Formula, Space group, Method, Result
Cu3GaTe4, Pmn21, r2SCAN+rVV10, "per-atom electron population of the occupied Cu(3d) states 9.7; copper 3d band centre (filled states only, Fermi level at zero) -2.56 eV; per-atom electron population of the occupied Ga(4s) states 1.2; gallium 4s band centre (filled states only, Fermi level at zero) -7.03 eV; per-atom electron population of the occupied Ga(4p) states 1.9; per-atom electron population of the occupied Te(5s) states 1.8"
Ti5Mo, P4/mmm, r²SCAN, "per-atom electron population of the occupied Ti(3d) states 2.9; titanium 3d band centre (filled states only, Fermi level at zero) -1.14 eV; per-atom electron population of the occupied Mo(4d) states 5.6; molybdenum 4d band centre (filled states only, Fermi level at zero) -1.86 eV"
HfCoZn2, Pmmn, r²SCAN, "per-atom electron population of the occupied Hf(5d) states 3.7; hafnium 5d band centre (filled states only, Fermi level at zero) -2.38 eV; per-atom electron population of the occupied Co(3d) states 7.9; cobalt 3d band centre (filled states only, Fermi level at zero) -1.94 eV; per-atom electron population of the occupied Zn(3d) states 9.9; zinc 3d band centre (filled states only, Fermi level at zero) -7.58 eV"
Sr3ZnGa, Cmcm, r2SCAN+rVV10, "per-atom electron population of the occupied Zn(3d) states 10; zinc 3d band centre (filled states only, Fermi level at zero) -7.25 eV; per-atom electron population of the occupied Ga(4s) states 1.7; gallium 4s band centre (filled states only, Fermi level at zero) -5.60 eV; per-atom electron population of the occupied Ga(4p) states 3.4; gallium 4p band centre (filled states only, Fermi level at zero) -0.94 eV"
C8H30N4O12P4, P-1, r2SCAN+rVV10, per-atom electron population of the occupied C(2p) states 3.1; occupied C 2p band center relative to the valence band maximum -4.10 eV; per-atom electron population of the occupied H(1s) states 0.6; occupied H 1s band center relative to the valence band maximum -5.58 eV; per-atom electron population of the occupied P(3p) states 1.4; occupied P 3p band center relative to the valence band maximum -5.15 eV
orthorhombic perovskite PrRhO3, -, r²SCAN, per-atom electron population of the occupied Pr(5d) states 1.2; occupied Pr 5d band center relative to the valence band maximum -4.40 eV; per-atom electron population of the occupied Rh(4d) states 7.3; occupied Rh 4d band center relative to the valence band maximum -2.76 eV; per-atom electron population of the occupied O(2p) states 4.9; occupied O 2p band center relative to the valence band maximum -4.01 eV
BaInGaF6, P3m1, r²SCAN, per-atom electron population of the occupied Ga(4s) states 0.4; occupied Ga 4s band center relative to the valence band maximum -7.63 eV; per-atom electron population of the occupied Ga(4p) states 0.6; occupied Ga 4p band center relative to the valence band maximum -5.83 eV; per-atom electron population of the occupied F(2p) states 5.6; occupied F 2p band center relative to the valence band maximum -4.39 eV
NaLi3Ge2, Pnma, r²SCAN, "per-atom electron population of the occupied Ge(4s) states 1.5; germanium 4s band centre (filled states only, Fermi level at zero) -8.26 eV; per-atom electron population of the occupied Ge(4p) states 3.6; germanium 4p band centre (filled states only, Fermi level at zero) -2.18 eV"
Cs3AcU2Se6, C2/m, r2SCAN+rVV10, per-atom electron population of the occupied Cs(5p) states 6.0; occupied Cs 5p band center relative to the valence band maximum -10.02 eV; per-atom electron population of the occupied Ac(6d) states 1.8; per-atom electron population of the occupied Ac(5f) states 0.4; occupied Ac 5f band center relative to the valence band maximum -3.05 eV; per-atom electron population of the occupied U(6d) states 1.9
Sc4GeTe2S, P2/m, r²SCAN, "per-atom electron population of the occupied Sc(3d) states 1.9; scandium 3d band centre (filled states only, Fermi level at zero) -2.78 eV; per-atom electron population of the occupied Ge(4s) states 1.4; germanium 4s band centre (filled states only, Fermi level at zero) -8.84 eV; per-atom electron population of the occupied Ge(4p) states 3.4; germanium 4p band centre (filled states only, Fermi level at zero) -2.30 eV"
Pd5Cu4In, P4/mmm, r²SCAN, "per-atom electron population of the occupied In(5p) states 2.1; indium 5p band centre (filled states only, Fermi level at zero) -4.19 eV"
KHg2, Imma, r²SCAN, "per-atom electron population of the occupied K(3p) states 6.0; potassium 3p band centre (filled states only, Fermi level at zero) -15.42 eV; per-atom electron population of the occupied Hg(5d) states 10; mercury 5d band centre (filled states only, Fermi level at zero) -7.50 eV"
Sr2In17, R-3m, r²SCAN, "per-atom electron population of the occupied In(5s) states 1.2; indium 5s band centre (filled states only, Fermi level at zero) -5.12 eV; per-atom electron population of the occupied In(5p) states 1.9; indium 5p band centre (filled states only, Fermi level at zero) -3.03 eV"
Sr2NiIr2, Immm, r²SCAN, "per-atom electron population of the occupied Ni(3d) states 8.9; nickel 3d band centre (filled states only, Fermi level at zero) -1.40 eV; per-atom electron population of the occupied Ir(5d) states 8.3; iridium 5d band centre (filled states only, Fermi level at zero) -2.83 eV"
PuTa4O11, P6322, r2SCAN+U, "per-atom electron population of the occupied Pu(6d) states 1.0; plutonium 6d band centre (filled states only, Fermi level at zero) -6.94 eV; per-atom electron population of the occupied Pu(5f) states 5.4; plutonium 5f band centre (filled states only, Fermi level at zero) -1.90 eV; per-atom electron population of the occupied Ta(5d) states 2.4; tantalum 5d band centre (filled states only, Fermi level at zero) -7.61 eV"
LaPdGe2, Immm, r²SCAN, "per-atom electron population of the occupied La(5d) states 2.2; lanthanum 5d band centre (filled states only, Fermi level at zero) -2.68 eV; per-atom electron population of the occupied La(4f) states 0.2; lanthanum 4f band centre (filled states only, Fermi level at zero) -1.86 eV; per-atom electron population of the occupied Pd(4d) states 9.2; palladium 4d band centre (filled states only, Fermi level at zero) -3.72 eV"